H-transfer step from adsorbed (CH₃)₃CNH to the Mo(321) surface, (CH₃)₃CNH* → (CH₃)₃CN* + H* / r2SCAN+rVV10//rev-vdW-DF2 (remark: the same calculation in rev-vdW-DF2 missed its lab check) / activation energy from the adsorbed reactant 0.90 eV
H-terminated Ge(111) (one H per surface Ge atom), etch step (*Ge)3GeH + HF(g) + HF(g) → (*Ge)3GeF + HF(g) + H2(g) (HF replacing H, with a second HF as the proton's relay), 1.25 nm² cell / transition-state theory on HSE06-D3(BJ)//r2SCAN+rVV10 with a ωB97M-V cluster correction (remark: r2SCAN+rVV10 missed its lab check on barriers) / log₁₀ of the surface reaction rate constant k (s⁻¹) from the adsorbed state at 25 °C -11.1 / log₁₀ of the surface reaction rate constant k (s⁻¹) from the adsorbed state at 250 °C -1.3 / log₁₀ of the surface reaction rate constant k (s⁻¹) from the adsorbed state at 600 °C 3.8
transition state in the aqueous cleavage of the Si-Si bond of SiH2(SiH3)-SiH3 (a cluster model of silicon) by HF, no further explicit waters, etchant at 1 mol/L, direct path with no adduct; at this point: Si-F forms, Si-Si breaks and H transfer / ωB97M-V/SMD//B3LYP-D4 / WBI of the Si–Si bond to the leaving group 0.41 / q_IAO(central Si) 0.52 e / leaving Si atom charge (IAO) 0.62 e / WBI(Si–F, forming) 0.10
TiAl3 in I4/mmm, Pd on Ti's site, rich limits set by the pure elements or spontaneous vacancies, ignoring other compounds / RPBE on r2SCAN geometries (remark: not checked against measurements) / solution energy of Pd under Ti-rich conditions, relative to bulk Pd 0.28 eV / solution energy of Pd under Al-rich conditions, relative to bulk Pd -1.27 eV
BN in F-43m, interstitial H, charge 0, spin 1/2, about C3v symmetry, nucleus: B with 1 H at 1.31 Å and 3 N at 1.51 Å, with the most spin / r2SCAN on HSE06 geometries (remark: in a test radical the isotropic part was over 25% off the all-electron value) / isotropic hyperfine parameter a for ¹¹B 98.2 MHz / A_dip(¹¹B) (A∥ = A_iso + 2A_dip) 49.4 MHz
Br⁺ fragment ion production via e⁻ + GaBr₂ → GaBr + Br⁺ + 2e⁻ in the gas phase / ωB97M-V//ωB97X-D3(BJ) (remark: not checked against measurements) / thermodynamic threshold (T = 0 K) 13.14 eV
S/NiAl(110) with 8.7 S atoms nm⁻² adsorbed on the originally clean surface, reaction 1/2 S2(g) → S(surface), 0.92 nm² cell / r2SCAN+rVV10 (remark: this method missed its lab check; a rebuilt layer, which a real surface needn't reach) / avg. reaction energy, zero to current coverage -2.25 eV / average reaction energy from 4.3 per nm² to this coverage -1.88 eV
LaNi₉Si₂ in I4₁/amd, r2SCAN structure / LAK / product of bulk resistivity and electron mean free path for current along a, with constant mean free path 28.3 ×10⁻¹⁶ Ω m² / product of bulk resistivity and electron mean free path for current along c, with constant mean free path 12.2 ×10⁻¹⁶ Ω m² / resistivity times electron mean free path (same λ for all states, from the directional mean of the conductivity) 19.7 ×10⁻¹⁶ Ω m²